Relaxed structures from a DFT study of these cases:
- an O vacancy with added H near the interface of Al2O3 on As-terminated GaAs(001)
- an O vacancy near the interface of Al2O3 on As-terminated GaAs(001)

They can include metastable forms and reference structures, such as a clean host or a free molecule. Learned potentials proposed many of the starting structures, and made any amorphous part.

A periodic cell (Al56As56Ga48H5O77, charge -1), relaxed in r2SCAN:
242
Lattice="11.3358 0 0 0 11.3358 0 -0.0883 -0.3394 31.3893" pbc="T T T"
As 9.646 3.428 0.045
As 3.679 3.52 0.23
As 1.183 6.524 0.278
As 7.536 7.236 0.29
As 0.905 0.356 0.374
H 0.115 5.46 0.479
As 10.336 9.98 0.524
As 4.878 10.096 0.739
As 6.588 0.539 0.928
Ga 8.596 5.224 1.404
Ga 11.203 2.457 1.605
Ga 5.41 2.64 1.749
Ga 2.746 5.224 1.701
Ga 0.068 8.029 1.827
Ga 5.935 8.118 1.882
Ga 2.791 10.967 1.893
Ga 8.618 10.887 2.085
As 7.125 3.898 3.031
As 9.887 6.612 3.136
As 4.295 6.668 3.076
As 1.37 3.779 3.16
As 4.176 1.106 3.298
As 9.997 1.098 3.307
As 1.493 9.426 3.273
As 7.2 9.468 3.459
Ga 5.716 5.254 4.535
Ga 8.481 2.496 4.611
Ga -0.001 5.221 4.58
Ga 2.933 8.002 4.646
Ga 2.772 2.478 4.712
Ga 8.609 7.976 4.743
Ga 0.066 10.911 4.667
Ga 5.673 10.965 4.688
As 4.31 3.86 6.04
As 1.481 6.59 6.033
As 1.458 0.973 6.125
As 7.138 1.024 6.065
As 9.943 3.836 6.072
As 7.116 6.593 6.088
As 4.309 9.463 6.078
As 10.02 9.461 6.09
Ga 0.023 2.391 7.516
Ga 5.715 2.424 7.479
Ga 2.904 5.225 7.511
Ga 8.552 5.214 7.53
Ga 0.114 8.034 7.479
Ga 5.743 8.05 7.516
Ga 2.908 10.88 7.521
Ga 8.574 10.897 7.484
As 9.982 0.949 8.95
As 4.355 0.966 8.911
As 1.497 3.78 8.927
As 7.151 3.778 8.935
As 4.333 6.624 8.95
As 10.021 6.633 8.901
As 1.515 9.427 8.921
As 7.189 9.46 8.924
Ga 0.085 5.212 10.346
Ga 0.1 10.831 10.342
Ga 2.93 2.35 10.355
Ga 8.558 2.365 10.379
Ga 5.763 5.188 10.375
Ga 2.927 8.038 10.383
Ga 8.639 8.041 10.354
Ga 5.788 10.894 10.353
As 1.532 0.889 11.748
As 7.216 0.917 11.836
As 4.375 3.733 11.793
As 9.987 3.807 11.758
As 1.525 6.583 11.796
As 7.233 6.599 11.754
As 10.063 9.42 11.814
As 4.356 9.487 11.755
Ga 0.058 2.31 13.081
Ga 5.824 8.064 13.099
Ga 2.958 5.151 13.21
Ga 5.774 2.306 13.275
Ga 8.6 5.19 13.275
Ga 0.145 7.99 13.268
Ga 2.963 10.863 13.261
Ga 8.701 10.861 13.276
As 1.534 3.592 14.502
As 4.456 6.63 14.495
As 7.219 9.402 14.577
As 10.176 0.942 14.659
As 7.201 3.72 14.694
As 10.066 6.58 14.728
As 1.626 9.363 14.691
As 4.359 0.91 14.751
Ga 0.126 4.915 15.959
Ga 5.688 5.153 16.012
Ga 8.706 2.32 16.119
Ga 3.211 8.04 16.074
Ga 8.634 8.091 16.126
Ga 5.845 10.753 16.1
Ga 2.927 2.374 16.191
Ga 0.344 10.828 16.162
As 2.145 5.945 17.027
As 9.624 10.062 17.11
As 7.132 0.965 17.536
As 3.915 4.244 17.483
As 7.169 6.539 17.483
H 6.036 2.053 17.588
As 10.33 3.446 17.597
As 4.823 9.058 17.601
As 1.855 0.714 17.773
Al 9.146 5.412 18.114
H 1.702 6.184 18.442
Al 3.764 10.788 18.879
Al 9.954 9.928 19.408
O 9.612 6.137 19.639
O 5.012 0.546 19.853
O 10.817 8.401 19.917
Al 6.829 6.493 19.965
Al 7.095 0.307 20.137
O 2.102 7.515 20.133
O 2.83 9.836 20.093
O 8.324 10.327 20.07
Al 1.16 0.901 20.27
O 2.505 2.209 20.341
O 5.041 6.524 20.322
Al 1.16 9.095 20.323
O 0.065 10.739 20.306
O 7.973 1.882 20.535
O 5.227 3.469 20.536
Al 3.872 8.12 20.47
Al 4.234 1.992 20.572
O -0.011 2.196 20.634
O 7.602 4.911 20.591
O 0.206 4.816 20.695
O 7.769 7.785 20.727
O 2.693 4.808 20.845
Al 1.463 6.062 20.849
Al 9.719 4.913 20.949
Al 9.568 7.551 20.916
Al 6.954 3.341 20.968
Al 1.369 3.471 21
H 5.222 9.055 21.01
Al 4.416 5.047 21.163
Al 9.712 1.825 21.263
Al 7.76 9.352 21.693
O 9.41 3.438 22.024
O 7.057 11.054 22.017
O 9.522 9.074 22.059
O 0.974 9.174 22.107
O 1.591 0.687 22.178
O 9.698 6.213 22.164
O 4.277 1.662 22.334
O 3.596 7.832 22.259
Al 10.871 10.271 22.319
O 9.988 0.519 22.394
O 1.218 6.51 22.565
O 6.777 2.963 22.722
O 4.76 5.107 22.829
Al 3.204 0.353 22.92
O 1.358 3.539 22.905
Al 4.921 8.848 22.923
Al 2.01 8.066 22.971
O 6.704 8.649 23.097
O 3.972 10.243 23.185
Al 8.376 3.155 23.449
Al 1.229 1.866 23.525
Al 5.348 2.324 23.562
Al 7.448 0.218 23.676
Al 1.251 5.171 23.709
Al 9.487 6.016 23.876
O 11.133 10.477 24.122
O 8.513 1.605 24.188
O 5.936 0.829 24.409
O 2.617 1.146 24.421
O 8.449 4.598 24.39
O 8.705 7.46 24.431
Al 9.945 0.501 24.539
Al 4.565 5.19 24.545
O 8.598 10.485 24.541
O 11.19 1.893 24.583
O 11.026 5.43 24.635
O 2.664 5.666 24.633
Al 6.693 7.725 24.702
O 4.901 8.2 24.692
O 1.99 8.635 24.652
O 4.807 3.379 24.822
O 6.272 6.011 25.069
Al 9.043 8.954 25.31
Al 0.708 9.679 25.358
Al 3.559 8.906 25.591
Al 7.471 4.989 25.864
Al 5.495 0.243 26.032
O 4.074 10.537 26.031
Al 2.727 0.608 26.137
O 7.493 8.572 26.218
O 10.664 8.843 26.232
Al -0.074 2.061 26.371
Al 10.763 5.16 26.429
Al 2.676 6.03 26.398
O 1.581 10.651 26.44
O 10.189 0.624 26.487
O 4.123 5.068 26.466
Al 4.676 3.401 26.624
O 8.98 5.696 26.648
O 1.671 2.046 26.744
O 4.404 1.518 26.77
O 6.89 -0.017 26.948
O 6.511 3.834 26.888
O 3.151 7.714 26.878
O 10.553 3.532 26.982
O 1.051 5.655 26.97
Al 7.653 8.44 27.943
Al 11.071 8.738 28.039
Al 10.283 0.374 28.245
O 3.715 3.171 28.369
Al 8.808 5.706 28.433
Al 1.71 2.427 28.503
O 7.376 6.777 28.47
O 1.001 7.675 28.63
O 9.362 8.621 28.564
Al 6.895 0.151 28.657
Al 4.398 1.422 28.697
O 11.192 1.813 28.691
Al 6.759 3.598 28.67
Al 2.929 7.761 28.676
O 0.1 10.375 28.682
O 10.504 5.541 28.8
O 6.196 1.953 28.939
O 8.413 4.067 28.879
Al 0.996 5.789 28.89
O 5.094 -0.203 29.027
O 2.608 0.926 28.988
O 2.873 5.938 28.985
O 8.764 0.049 29.098
Al 10.534 3.582 29.07
O 1.056 3.94 29.142
O 7.084 9.552 29.225
O 5.612 4.891 29.329
O 4.804 7.817 29.259
O 2.905 9.465 29.33
Al 1.704 10.781 29.476
Al 3.862 4.52 29.562
Al 6.066 6.589 29.709
Al 4.708 9.566 29.727
Al 8.795 9.748 29.911
H 6.886 0.366 30.861

A periodic cell (Al56As56Ga48H5O77, charge +1), relaxed in r2SCAN:
242
Lattice="11.3358 0 0 0 11.3358 0 -0.0883 -0.3394 31.3893" pbc="T T T"
As 9.614 3.465 0.049
As 3.642 3.513 0.255
As 1.112 6.516 0.26
As 7.547 7.31 0.304
As 0.865 0.393 0.384
H 0.045 5.458 0.492
As 10.317 10.012 0.545
As 4.85 10.145 0.741
As 6.562 0.576 0.922
Ga 8.57 5.275 1.411
Ga 11.15 2.508 1.633
Ga 2.698 5.252 1.691
Ga 5.378 2.662 1.767
Ga 0.029 8.054 1.813
Ga 5.894 8.165 1.878
Ga 2.75 11.005 1.897
Ga 8.571 10.922 2.087
As 7.071 3.956 3.015
As 4.234 6.718 3.05
As 9.84 6.661 3.131
As 1.313 3.831 3.159
As 4.122 1.148 3.295
As 9.933 1.142 3.304
As 1.435 9.464 3.256
As 7.139 9.517 3.459
Ga 5.644 5.306 4.512
Ga 8.407 2.55 4.595
Ga 11.269 5.272 4.577
Ga 2.864 8.047 4.627
Ga -0.002 10.949 4.648
Ga 2.707 2.522 4.698
Ga 8.543 8.021 4.732
Ga 5.601 11.013 4.681
As 7.05 1.091 6.046
As 4.224 3.924 6.015
As 1.395 6.657 6.018
As 1.371 1.028 6.097
As 9.854 3.898 6.051
As 7.026 6.654 6.063
As 4.211 9.531 6.055
As 9.935 9.521 6.072
Ga 8.476 10.959 7.449
Ga 11.264 2.447 7.473
Ga 5.618 2.493 7.454
Ga 2.808 5.288 7.479
Ga 8.449 5.274 7.501
Ga 0.014 8.095 7.462
Ga 5.64 8.12 7.468
Ga 2.801 10.943 7.5
As 9.873 1.024 8.906
As 4.234 1.05 8.881
As 1.379 3.851 8.882
As 7.033 3.861 8.913
As 4.22 6.714 8.9
As 9.899 6.703 8.876
As 1.393 9.504 8.906
As 7.066 9.535 8.878
Ga 2.803 2.444 10.312
Ga 8.452 2.441 10.323
Ga 5.637 5.302 10.321
Ga 11.294 5.269 10.297
Ga 2.805 8.108 10.34
Ga 8.482 8.108 10.302
Ga 11.289 10.905 10.309
Ga 5.662 10.974 10.296
As 1.384 0.988 11.695
As 4.222 3.888 11.733
As 9.84 3.897 11.727
As 1.386 6.65 11.739
As 7.086 6.686 11.75
As 4.238 9.561 11.706
As 7.08 1.016 11.765
As 9.864 9.502 11.761
Ga 11.247 2.402 13.03
Ga 5.682 2.501 13.125
Ga 11.259 8.019 13.137
Ga 5.677 8.161 13.09
Ga 2.797 5.258 13.202
Ga 8.481 10.927 13.228
Ga 2.826 10.953 13.15
Ga 8.452 5.273 13.261
As 4.248 1.128 14.512
As 1.341 3.708 14.486
As 4.307 6.751 14.534
As 1.38 9.436 14.475
As 9.951 1.038 14.562
As 7.025 9.487 14.632
As 7.04 3.822 14.704
As 9.906 6.659 14.712
Ga 2.832 8.12 15.928
Ga 0.116 10.92 15.916
Ga 5.626 11.048 15.929
Ga 2.808 2.443 16.026
Ga 11.229 4.972 15.983
Ga 8.52 2.355 16.103
Ga 5.529 5.255 16.061
Ga 8.537 8.185 16.131
As 1.932 6.009 17.048
As 3.671 10.128 17.202
As 9.579 10.104 17.153
As 1.839 0.551 17.436
As 3.719 4.294 17.465
As 7.078 6.673 17.523
As 7.017 0.946 17.558
As 10.135 3.442 17.598
H 5.93 2.038 17.759
Al 8.756 5.162 18.495
H 1.478 6.262 18.474
Al 10.027 9.792 19.411
Al 4.235 10.127 19.555
O 9.693 5.996 19.771
Al 6.881 6.453 19.948
O 10.913 8.274 19.965
O 5.279 0.239 20.097
O 7.579 4.726 20.075
O 8.381 10.101 20.106
Al 7.252 0.147 20.191
O 2.304 7.52 20.237
O 2.713 1.968 20.264
O 2.566 10.355 20.292
Al 1.453 0.579 20.379
O 5.402 3.218 20.418
Al 1.204 9.047 20.404
O 0.047 10.63 20.415
O 8.208 1.7 20.472
Al 4.422 1.75 20.546
O 5.183 6.269 20.529
O 0.254 1.993 20.602
O 0.487 4.665 20.575
Al 4.112 7.739 20.577
Al 7.17 3.163 20.749
O 2.894 4.644 20.82
Al 1.694 5.935 20.774
Al 1.586 3.264 20.931
O 7.831 7.61 20.888
Al 10.143 4.822 21.012
Al 9.66 7.42 20.991
Al 9.947 1.695 21.195
Al 4.599 4.693 21.158
Al 7.87 9.242 21.78
O 9.608 3.352 21.921
H 3.485 10.055 21.948
O 9.615 8.95 22.139
O 7.2 10.946 22.059
O 9.906 6.086 22.243
O 1.063 9.056 22.182
O 1.754 0.658 22.309
O 4.396 1.73 22.341
O 10.124 0.47 22.442
O 3.779 7.772 22.392
Al 10.937 10.183 22.365
O 6.996 2.963 22.537
O 1.38 6.349 22.497
O 3.993 10.274 22.772
O 1.445 3.472 22.887
O 4.858 4.523 22.876
Al 2.082 7.894 23.004
Al 3.369 0.547 23.087
O 6.674 8.586 23.137
Al 4.943 8.805 23.229
Al 5.448 2.684 23.411
Al 8.545 3.113 23.36
Al 1.257 1.839 23.574
Al 7.509 0.247 23.686
Al 1.328 5.081 23.731
Al 9.57 5.973 23.96
O 8.607 1.596 24.172
O 11.222 10.425 24.169
O 5.983 0.921 24.3
O 8.498 4.546 24.334
O 8.739 7.437 24.429
O 2.681 1.227 24.529
O 8.655 10.46 24.539
Al 10.014 0.459 24.55
O 11.234 1.874 24.625
Al 4.615 5.071 24.615
O 2.784 5.634 24.602
O 2.069 8.534 24.642
O 11.127 5.402 24.692
Al 6.751 7.701 24.799
O 4.919 8.306 24.902
O 4.984 3.325 24.959
O 6.288 5.969 25.008
Al 9.107 8.933 25.327
Al 0.776 9.569 25.375
Al 7.502 4.912 25.827
Al 3.46 9.036 25.806
O 4.217 10.65 25.774
Al 5.601 0.391 25.959
Al 2.833 0.595 26.203
O 7.561 8.557 26.242
O 10.727 8.786 26.257
Al -0.053 2.02 26.42
Al 2.759 6.039 26.409
O 1.924 10.364 26.395
O 10.278 0.536 26.497
O 4.182 5.052 26.488
Al 10.838 5.156 26.543
O 8.984 5.659 26.579
Al 4.748 3.393 26.741
O 4.443 1.514 26.831
O 1.677 1.901 26.83
O 6.961 0.064 26.906
O 10.58 3.497 26.982
O 6.576 3.847 26.956
O 1.173 5.606 26.977
O 3.187 7.705 26.957
Al 7.696 8.424 27.972
Al 11.114 8.698 28.096
Al 10.315 0.318 28.274
O 3.773 3.171 28.414
Al 8.827 5.697 28.367
O 7.403 6.758 28.462
Al 6.93 0.147 28.63
Al 1.694 2.372 28.584
O 10.554 5.57 28.601
O 9.396 8.62 28.59
O 0.192 10.355 28.646
O 11.18 1.783 28.712
Al 6.829 3.587 28.739
O 1.049 7.64 28.665
Al 4.436 1.416 28.76
Al 2.97 7.726 28.761
O 8.498 4.059 28.871
Al 1.054 5.757 28.922
O 5.128 -0.227 28.978
O 6.241 1.943 28.97
O 8.786 0.016 29.099
O 2.648 0.903 29.054
Al 10.51 3.548 29.076
O 2.924 5.909 29.061
O 1.036 3.911 29.152
O 7.09 9.546 29.209
O 4.841 7.803 29.285
O 5.675 4.872 29.388
O 2.946 9.447 29.364
Al 3.919 4.5 29.637
Al 1.744 10.753 29.563
Al 6.109 6.586 29.739
Al 4.763 9.56 29.743
Al 8.783 9.729 29.957
H 6.85 0.401 30.852

A periodic cell (Al56As56Ga48H5O77, charge +1), relaxed in r2SCAN:
242
Lattice="11.3358 0 0 0 11.3358 0 -0.0883 -0.3394 31.3893" pbc="T T T"
As 9.626 3.453 0.035
As 3.655 3.508 0.249
As 1.137 6.516 0.263
As 7.549 7.292 0.29
As 0.884 0.387 0.378
H 0.072 5.46 0.507
As 10.345 10.001 0.554
As 4.866 10.136 0.738
As 6.579 0.57 0.918
Ga 8.592 5.27 1.389
Ga 11.176 2.508 1.609
Ga 5.401 2.666 1.746
Ga 2.725 5.254 1.681
Ga 0.059 8.055 1.812
Ga 5.918 8.164 1.871
Ga 2.774 11.008 1.886
Ga 8.598 10.924 2.078
As 7.096 3.958 2.999
As 4.26 6.721 3.041
As 1.338 3.835 3.144
As 9.862 6.663 3.116
As 1.465 9.47 3.25
As 9.96 1.15 3.288
As 4.148 1.155 3.28
As 7.166 9.522 3.447
Ga 5.676 5.314 4.492
Ga 8.438 2.56 4.573
Ga 11.299 5.281 4.553
Ga 2.898 8.058 4.612
Ga 0.029 10.961 4.628
Ga 2.738 2.534 4.678
Ga 8.576 8.03 4.712
Ga 5.632 11.026 4.659
As 7.082 1.104 6.025
As 4.257 3.937 5.996
As 9.887 3.91 6.029
As 1.426 6.668 5.998
As 7.059 6.665 6.042
As 4.246 9.546 6.036
As 1.404 1.042 6.076
As 9.968 9.534 6.052
Ga 5.655 2.511 7.427
Ga 11.302 2.466 7.444
Ga 0.053 8.113 7.434
Ga 5.679 8.139 7.439
Ga 8.513 10.978 7.422
Ga 2.846 5.307 7.452
Ga 8.49 5.292 7.472
Ga 2.839 10.963 7.472
As 9.937 6.724 8.85
As 9.912 1.045 8.877
As 4.271 1.071 8.856
As 1.417 3.872 8.855
As 7.077 3.88 8.883
As 4.259 6.738 8.871
As 1.431 9.527 8.877
As 7.104 9.555 8.851
Ga 2.845 2.47 10.281
Ga 8.495 2.464 10.29
Ga 0.001 5.294 10.263
Ga 5.688 5.331 10.278
Ga 2.851 8.14 10.304
Ga 8.527 8.136 10.269
Ga -0.004 10.933 10.274
Ga 5.703 10.995 10.263
As 1.428 1.013 11.664
As 7.127 1.034 11.729
As 4.28 3.919 11.686
As 9.885 3.921 11.696
As 1.429 6.685 11.697
As 7.13 6.72 11.717
As 9.906 9.536 11.729
As 4.279 9.591 11.679
Ga 11.287 2.422 12.995
Ga 5.731 2.523 13.073
Ga 2.867 5.31 13.134
Ga -0.015 8.07 13.092
Ga 5.723 8.195 13.056
Ga 2.872 10.989 13.123
Ga 8.496 5.304 13.215
Ga 8.526 10.957 13.2
As 1.436 3.74 14.392
As 9.989 1.068 14.54
As 4.303 1.168 14.472
As 4.347 6.798 14.502
As 1.425 9.476 14.452
As 7.092 3.847 14.65
As 7.051 9.534 14.61
As 9.952 6.712 14.661
Ga 0.033 5.037 15.854
Ga 2.906 8.205 15.913
Ga 0.161 10.963 15.891
Ga 5.679 11.122 15.924
Ga 2.852 2.479 15.976
Ga 5.551 5.247 15.978
Ga 8.566 2.404 16.072
Ga 8.573 8.251 16.091
As 2.015 6.072 17.005
As 9.632 10.126 17.154
As 3.719 10.217 17.192
As 1.869 0.632 17.377
As 3.773 4.331 17.434
As 10.3 3.492 17.498
As 7.089 6.633 17.487
As 7.063 1.02 17.558
H 5.988 2.125 17.728
Al 9.179 5.495 17.938
H 1.499 6.265 18.419
Al 9.958 9.82 19.438
O 9.415 6.101 19.635
Al 4.144 10.196 19.591
Al 7.428 6.3 19.895
O 10.868 8.278 19.973
O 5.234 0.285 20.116
O 8.315 10.123 20.125
O 2.213 7.544 20.218
O 2.435 10.429 20.162
Al 7.185 0.158 20.272
O 2.619 2.018 20.317
Al 1.36 0.618 20.396
Al 1.156 9.103 20.392
O -0.047 10.659 20.42
O 5.326 3.243 20.509
O 8.109 1.707 20.557
Al 4.33 1.761 20.624
O 0.133 2.012 20.564
O 0.238 4.731 20.582
O 7.758 4.68 20.65
O 5.261 6.303 20.62
Al 4.007 7.839 20.556
O 2.732 4.694 20.742
Al 1.507 5.981 20.772
Al 1.405 3.32 20.919
Al 9.758 4.791 20.931
O 7.848 7.654 20.923
Al 7.067 3.128 20.976
Al 9.672 7.513 21.082
Al 4.428 4.679 21.176
Al 9.868 1.694 21.267
H 5.535 6.439 21.559
Al 7.83 9.246 21.832
O 9.551 3.302 22.034
O 7.171 10.94 22.124
O 9.807 6.085 22.18
O 9.597 8.997 22.178
O 1.031 9.09 22.164
O 1.606 0.642 22.296
O 3.777 7.752 22.347
O 4.31 1.628 22.402
Al 10.933 10.228 22.395
O 10.052 0.465 22.489
O 1.319 6.402 22.5
O 6.877 2.819 22.726
O 4.773 4.938 22.818
O 1.388 3.478 22.86
Al 3.222 0.346 23.017
Al 2.093 7.95 22.97
O 4.008 10.229 23.046
O 6.642 8.544 23.145
Al 4.897 8.824 23.252
Al 8.492 3.046 23.459
Al 1.257 1.848 23.601
Al 5.436 2.25 23.609
Al 1.276 5.1 23.704
Al 7.54 0.162 23.77
Al 9.521 5.933 23.912
O 11.222 10.425 24.188
O 8.585 1.539 24.286
O 6.008 0.764 24.449
O 8.464 4.521 24.357
O 8.72 7.394 24.423
O 2.655 1.122 24.505
Al 10.023 0.434 24.624
Al 4.575 5.085 24.563
O 2.706 5.6 24.613
O 2.042 8.492 24.643
O 8.675 10.396 24.592
O 11.232 1.864 24.66
O 11.072 5.382 24.659
Al 6.701 7.664 24.812
O 4.879 3.305 24.855
O 4.898 8.227 24.915
O 6.274 5.939 25.042
Al 9.094 8.857 25.354
Al 0.758 9.527 25.371
Al 7.483 4.904 25.845
Al 3.454 8.964 25.796
O 4.205 10.547 26.025
Al 5.599 0.249 26.106
Al 2.815 0.528 26.2
O 7.54 8.506 26.254
O 10.714 8.739 26.261
Al 2.713 5.996 26.396
O 1.856 10.346 26.402
O 10.275 0.515 26.53
Al -0.043 1.996 26.461
O 4.145 5.012 26.457
Al 10.802 5.128 26.499
O 8.975 5.636 26.605
Al 4.711 3.356 26.673
O 4.465 1.494 26.82
O 1.701 1.885 26.82
O 6.535 3.79 26.914
O 7.008 -0.017 26.992
O 10.574 3.482 26.994
O 1.115 5.595 26.977
O 3.147 7.655 26.956
Al 7.682 8.41 27.987
Al 11.107 8.678 28.094
Al 10.315 0.298 28.304
O 3.734 3.137 28.4
Al 8.817 5.668 28.395
O 7.397 6.739 28.474
Al 1.746 2.371 28.568
O 9.389 8.598 28.594
Al 6.945 0.121 28.709
O 11.2 1.767 28.693
Al 6.794 3.563 28.705
O 10.532 5.523 28.677
O 1.03 7.616 28.676
O 0.182 10.328 28.667
Al 4.437 1.392 28.753
Al 2.951 7.7 28.752
O 8.454 4.031 28.864
Al 1.031 5.737 28.914
O 5.132 -0.246 29.004
O 2.655 0.876 29.05
O 6.228 1.923 28.985
O 2.903 5.884 29.047
Al 10.531 3.537 29.063
O 8.802 -0.008 29.16
O 1.053 3.891 29.15
O 4.829 7.778 29.283
O 7.094 9.516 29.255
O 5.648 4.853 29.358
O 2.937 9.419 29.368
Al 1.745 10.733 29.55
Al 3.897 4.479 29.61
Al 6.093 6.558 29.73
Al 4.75 9.533 29.74
Al 8.795 9.687 29.98
H 6.868 0.402 30.848

A periodic cell (Al56As56Ga48H5O77, charge +1), relaxed in r2SCAN:
242
Lattice="11.3358 0 0 0 11.3358 0 -0.0883 -0.3394 31.3893" pbc="T T T"
As 9.623 3.465 0.041
As 3.646 3.522 0.257
As 1.115 6.52 0.257
As 7.547 7.306 0.304
As 0.872 0.396 0.377
H 0.048 5.463 0.489
As 10.321 10.018 0.543
As 4.855 10.149 0.736
As 6.564 0.582 0.92
Ga 8.571 5.273 1.401
Ga 11.155 2.509 1.626
Ga 2.7 5.258 1.689
Ga 5.379 2.666 1.763
Ga 0.029 8.059 1.806
Ga 5.895 8.167 1.873
Ga 2.752 11.008 1.891
Ga 8.572 10.928 2.081
As 7.071 3.959 3.013
As 4.232 6.726 3.049
As 9.838 6.665 3.125
As 1.312 3.838 3.155
As 9.932 1.148 3.3
As 4.12 1.152 3.291
As 1.434 9.47 3.251
As 7.139 9.523 3.454
Ga 5.642 5.312 4.505
Ga 8.405 2.554 4.59
Ga 11.266 5.278 4.569
Ga 2.86 8.054 4.623
Ga -0.004 10.954 4.64
Ga 2.704 2.528 4.691
Ga 8.541 8.026 4.723
Ga 5.599 11.019 4.673
As 7.044 1.097 6.043
As 4.219 3.932 6.009
As 9.849 3.905 6.045
As 1.389 6.664 6.015
As 4.205 9.54 6.05
As 1.366 1.036 6.089
As 7.022 6.662 6.056
As 9.931 9.528 6.066
Ga 5.61 2.501 7.446
Ga 8.471 10.965 7.443
Ga 11.258 2.454 7.464
Ga 2.802 5.295 7.472
Ga 8.442 5.282 7.492
Ga 0.007 8.103 7.455
Ga 5.633 8.128 7.458
Ga 2.794 10.952 7.491
As 9.867 1.033 8.9
As 4.221 1.061 8.876
As 1.37 3.86 8.876
As 7.024 3.872 8.906
As 4.212 6.725 8.894
As 9.888 6.713 8.87
As 1.384 9.516 8.9
As 7.056 9.542 8.871
Ga 2.79 2.454 10.308
Ga 8.443 2.451 10.31
Ga 5.628 5.313 10.313
Ga 11.283 5.279 10.287
Ga 2.796 8.12 10.33
Ga 8.468 8.114 10.295
Ga 11.28 10.915 10.303
Ga 5.65 10.983 10.283
As 1.37 1.001 11.698
As 7.067 1.027 11.75
As 4.213 3.9 11.726
As 9.823 3.91 11.719
As 1.374 6.663 11.725
As 4.228 9.574 11.698
As 7.074 6.693 11.752
As 9.846 9.514 11.751
Ga 11.224 2.42 13.025
Ga 5.676 2.513 13.112
Ga 11.24 8.026 13.116
Ga 5.661 8.173 13.083
Ga 2.82 10.967 13.146
Ga 2.786 5.275 13.186
Ga 8.457 10.939 13.212
Ga 8.438 5.277 13.265
As 1.355 9.45 14.446
As 4.251 1.152 14.51
As 1.325 3.732 14.465
As 4.293 6.765 14.526
As 9.907 1.058 14.555
As 7.015 9.497 14.631
As 7.014 3.827 14.719
As 9.892 6.673 14.703
Ga 2.797 8.131 15.899
Ga 0.093 10.948 15.873
Ga 5.596 11.033 15.925
Ga 2.787 2.471 15.999
Ga 11.215 4.987 15.968
Ga 8.507 2.381 16.131
Ga 5.507 5.275 16.066
Ga 8.526 8.193 16.131
As 1.907 6.033 17.035
As 9.58 10.115 17.138
As 3.62 10.166 17.147
As 1.795 0.599 17.379
As 3.687 4.316 17.459
As 7.083 6.669 17.522
As 6.961 0.91 17.638
As 10.144 3.447 17.597
H 5.853 1.964 17.912
Al 8.75 5.15 18.509
H 1.459 6.31 18.453
Al 10.068 9.761 19.378
Al 4.047 10.005 19.498
O 9.681 5.976 19.789
Al 6.872 6.449 19.947
O 10.911 8.245 19.946
Al 7.494 0.147 20.147
O 7.556 4.712 20.06
O 8.444 10.026 20.089
O 2.402 10.325 20.115
O 2.654 1.965 20.222
O 5.042 0.134 20.327
O 2.288 7.485 20.258
Al 1.398 0.553 20.374
O 5.393 3.205 20.418
Al 1.178 9.01 20.406
O -0.03 10.633 20.437
O 8.288 1.736 20.456
O 5.178 6.269 20.53
Al 4.324 1.824 20.601
O 0.241 1.999 20.61
O 0.494 4.665 20.592
Al 4.092 7.727 20.608
Al 7.167 3.153 20.751
O 2.907 4.618 20.841
Al 1.71 5.914 20.823
Al 1.572 3.255 20.949
O 7.826 7.594 20.892
Al 10.156 4.827 21.04
Al 9.656 7.416 20.998
Al 9.975 1.717 21.249
Al 4.611 4.702 21.183
H 5.05 11.086 21.262
Al 7.875 9.217 21.796
O 9.616 3.37 21.955
O 7.248 10.981 21.988
O 9.616 8.932 22.148
O 1.043 9.041 22.174
O 1.743 0.614 22.272
O 9.925 6.096 22.255
O 4.317 1.766 22.367
O 3.805 7.788 22.404
Al 10.929 10.175 22.362
O 10.113 0.467 22.466
O 6.992 2.928 22.529
O 1.411 6.349 22.531
O 4.329 10.386 22.721
O 1.465 3.452 22.893
O 4.893 4.536 22.885
Al 3.372 0.404 23.03
Al 2.113 7.923 22.991
O 6.7 8.602 23.132
Al 4.955 8.882 23.221
Al 5.437 2.643 23.436
Al 8.532 3.124 23.374
Al 1.312 1.8 23.569
Al 7.528 0.263 23.661
Al 1.349 5.067 23.751
Al 9.585 5.976 23.973
O 8.627 1.607 24.175
O 11.223 10.411 24.166
O 6.024 0.957 24.304
O 8.493 4.559 24.334
O 8.756 7.439 24.432
Al 10.031 0.462 24.539
O 2.701 1.119 24.496
O 8.656 10.466 24.517
O -0.063 1.858 24.609
Al 4.636 5.079 24.622
O 2.803 5.61 24.621
O 2.103 8.561 24.629
O 11.14 5.388 24.697
Al 6.748 7.715 24.792
O 4.943 8.308 24.891
O 4.971 3.329 24.962
O 6.3 5.978 25.015
Al 9.12 8.941 25.316
Al 0.796 9.572 25.371
Al 7.511 4.926 25.834
Al 3.498 9.026 25.802
O 4.25 10.633 25.852
Al 5.625 0.393 25.955
Al 2.859 0.571 26.197
O 7.576 8.565 26.237
O 10.742 8.788 26.251
Al -0.022 2.016 26.4
Al 2.78 6.031 26.419
O 1.928 10.362 26.408
O 10.296 0.54 26.487
O 4.211 5.062 26.509
Al 10.855 5.15 26.546
O 9.003 5.657 26.58
Al 4.759 3.395 26.742
O 4.467 1.522 26.826
O 1.71 1.903 26.808
O 6.989 0.079 26.903
O 10.605 3.488 26.976
O 6.591 3.846 26.952
O 1.189 5.603 26.98
O 3.199 7.701 26.954
Al 7.714 8.425 27.965
Al 11.131 8.7 28.084
Al 10.334 0.325 28.262
O 3.776 3.167 28.416
Al 8.843 5.696 28.369
O 7.42 6.759 28.461
Al 6.949 0.15 28.624
Al 1.728 2.379 28.566
O 10.571 5.561 28.601
O 9.415 8.618 28.585
O 0.201 10.355 28.646
Al 4.454 1.411 28.747
O 11.211 1.781 28.706
Al 6.843 3.587 28.733
O 1.061 7.641 28.661
Al 2.981 7.73 28.755
O 8.511 4.058 28.869
Al 1.069 5.758 28.92
O 5.149 -0.226 28.979
O 2.666 0.901 29.045
O 6.253 1.946 28.971
O 8.807 0.025 29.093
Al 10.536 3.541 29.066
O 1.058 3.911 29.148
O 2.937 5.913 29.064
O 7.115 9.55 29.205
O 4.855 7.808 29.279
O 5.686 4.871 29.384
O 2.956 9.449 29.363
Al 3.93 4.501 29.635
Al 1.755 10.757 29.55
Al 6.119 6.586 29.73
Al 4.771 9.563 29.737
Al 8.807 9.738 29.942
H 6.852 0.41 30.851
